We ran WC on Ag3BiO4 in P-43m and found that its mean atomic volume is 16.8 Å³/atom.